DFT results

We ran r2SCAN on Co2ZrAl [Fm-3m] and found that its density is 6.98 g/cc, its formation energy ΔEcp relative to the most competing phases is -86 meV/atom, its cohesive energy (E_coh) is 5.20 eV/atom and its D(EF) is 0.24 per eV per atom.
When the Li-Sn compound LiSn3 [R-3m, #166] is calculated with r2SCAN, the density is 4.97 g/cc, the formation energy ΔEcp relative to the most competing phases is 55 meV/atom and the D(EF) is 0.06 per eV per atom.
We ran r2SCAN on Gd8V7O24 (gadolinium vanadium oxide) [P-1, #2] and found that its density is 7.33 g/cc, its formation energy ΔEcp relative to the most competing phases is 26 meV/atom and its cohesive energy (E_coh) is 6.67 eV/atom.
When CsK2Sc9Te12 (cesium potassium scandium telluride) [P-3m1, #164] is calculated with r2SCAN+rVV10, the density is 5.08 g/cc, the formation energy ΔEcp relative to the most competing phases is -1 meV/atom, the cohesive energy (E_coh) is 4.37 eV/atom and the D(EF) is 0.35 per eV per atom.
When Cl8H4K12O24Pd3PtS8 [P1, #1] is calculated with r2SCAN, the density is 2.86 g/cc, the formation energy ΔEcp relative to the most competing phases is 60 meV/atom and the cohesive energy (E_coh) is 3.92 eV/atom.
When AsO8Pr2V [I-4m2, #119] is calculated with r2SCAN, the density is 5.04 g/cc and the formation energy ΔEcp relative to the most competing phases is 2 meV/atom.
When Al7BN8 [Cm] is calculated with r2SCAN+rVV10, the density is 3.31 g/cc, the formation energy ΔEcp relative to the most competing phases is 131 meV/atom and the cohesive energy (E_coh) is 5.94 eV/atom.
We ran r2SCAN on Sr2Pa2O7 (strontium protactinium oxide) [Fd-3m, #227] and found that its density is 6.81 g/cc, its formation energy ΔEcp relative to the most competing phases is 58 meV/atom and its cohesive energy (E_coh) is 6.95 eV/atom.